DFT results

## In₃Sr [No. 194]
DFT (r2SCAN) results
average phonon frequency of the Sr atoms: 98 1/cm
average phonon frequency of the In atoms: 77 1/cm

## LiMoO₂ [No. 166], T = 300 K
r2SCAN+U results
size of cubic forces relative to harmonic forces in per cent for classical thermal motion: 17
Γ_4ph as a percentage of Γ_total for heat-carrying phonons: 9
coherence contribution to lattice thermal conductivity in percent: 4

## Pt2SnS6 [C2/m], at 300 K
r2SCAN+rVV10 results
median phonon mean free path for heat conduction: 140 nm
median phonon group velocity (heat-carrying modes): 3.0 km s⁻¹
median heat-carrier lifetime: 41 ps

## Ag₂CdGeSe₃Te [No. 8]
r2SCAN with spin–orbit coupling results
remark: The undoped crystal's own electrons and holes change the coefficient by 10 μV/K or more up to 10¹⁸ per cm³ at 300 K, up to 10¹⁹ at 600 K and up to 10²⁰ at 900 K, and the second set's often at heavier doping and lower temperature too. Those values, of which some even have their sign reversed, hang on the gap, and on giving electrons and holes the same relaxation time. r2SCAN usually makes a gap too narrow. HSE06 gives these bands a gap of 0.65 eV
relaxation-time-normalized electrical conductivity of the undoped crystal at 300 K: 0.042 ×10¹⁸ per Ω m s
relaxation-time-normalized electrical conductivity of the undoped crystal at 600 K: 0.57 ×10¹⁸ per Ω m s
relaxation-time-normalized electrical conductivity of the undoped crystal at 900 K: 1.6 ×10¹⁸ per Ω m s

## Br₉Rb₃V₂ [No. 194]
hybrid DFT (HSE06) results
optical dielectric constant: 3.45
n: 1.86
Δn: 0.010
optical reflectivity at photon energies below Eg: 0.090
αel: 46.3 Å³ per formula unit

## CuGa3As2Se2 [P-4m2], at 300 K
DFT (r2SCAN) results
κL ∥ a (within one 100 nm grain): 6.0 W/m·K
intragrain lattice thermal conductivity along b for a grain size of 100 nm: 6.0 W/m·K
κL along c in a single 100 nm grain: 2.8 W/m·K

## yttrium disulfide [No. 12]
DFT (r2SCAN) results
wavenumber of the most intense infrared band: 224 1/cm
maximum IR mode intensity: 295 km/mol
total infrared intensity: 1094 km/mol
ωLO,max: 325 1/cm

## Ba₃Hf₂O₉Ti [No. 164], T = 300 K
DFT (r2SCAN) results
median phonon mean free path for heat conduction: 15 nm
median phonon group velocity (heat-carrying modes): 2.7 km s⁻¹
median heat-carrier lifetime: 6.9 ps

## α-ditantalum carbide, T = 300 K
DFT (r2SCAN) results
median phonon group velocity (heat-carrying modes, minimum-κ direction): 1.3 km s⁻¹
median relaxation time τ of the heat carriers in the most thermally resistive direction: 120 ps

## B20 cobalt monosilicide, n-type carriers
r2SCAN with spin–orbit coupling results
remark: The undoped crystal's own electrons and holes change the coefficient by 10 μV/K or more up to 10²⁰ per cm³ at 300 K, up to 10²¹ at 600 K and up to 10²¹ at 900 K, and the second set's often at heavier doping and lower temperature too. Those values, of which some even have their sign reversed, hang on the overlap, and on giving electrons and holes the same relaxation time. HSE06 gives these bands no gap
(S²σ/τ)_max at T = 300 K: 5.8 ×10¹⁰ W/(m K² s)
(S²σ/τ)_max at T = 600 K: 15 ×10¹⁰ W/(m K² s)
(S²σ/τ)_max at T = 900 K: 22 ×10¹⁰ W/(m K² s)

## Cd₂CuGaSe₄ [No. 121]
r2SCAN+rVV10 results
slope of ω(P) for the highest-energy phonon: 6.1 cm-1/GPa
−∂ln ν/∂ln V for the topmost phonon mode: 1.61
smallest Gruneisen parameter of phonon modes at 50 cm-1 and above: -0.6
bulk modulus of elasticity: 62 GPa

## skippenite (Bi₂Se₂Te), Se(3d) photoemission peak, reference: 2H-NbSe2, in space group 194
DFT (r2SCAN) results
binding energy EB (E_VBM = 0): 53.05 eV
ΔBE: -0.05 eV
initial-state CLS: 0.03 eV
core-level shift due to final-state effects: -0.08 eV

## BaBiO2Cl [Cmcm]
DFT (r2SCAN) results
rms displacement of Ba along the a axis at 298 K: 0.099 Å
b-axis RMS displacement of Ba at 298 K: 0.105 Å
rms displacement of Ba along c at 298 K: 0.097 Å
rms displacement of Bi along the a axis at 298 K: 0.100 Å
b-axis RMS displacement of Bi at 298 K: 0.098 Å
rms displacement of Bi along c at 298 K: 0.083 Å

## SnSe2 [Fd-3m]
r2SCAN+rVV10 results
computed minimum direct band gap: 0.72 eV
computed Eg^SOC: 0.54 eV
measured: SnSe2 (CdI2 type (C6), P-3m1): smallest direct gap = 1.62 eV (direct transition, optical absorption), band gap = 1.0 eV (indirect)

## O₇Sc₂V₂ [No. 2]
r2SCAN+U results
magnetic polarization J: 0.17 T

## Ga₂Sc₂Te [No. 166]
PBEsol with spin–orbit coupling results
relative increase in electrical resistivity with temperature at 300 K: 0.37 % per K
specific electrical resistance at 77 K: 3.4 μΩ·cm
resistivity of a 8 nm nanowire along the most favorable of the three axes at 300 K: 67 μΩ·cm
electronic mean free path λ at T = 300 K weighted by contribution to the current: 17 nm
τ_Drude (300 K): 28 fs
electron thermal conductivity ke at 300 K (WF law): 30 W/m·K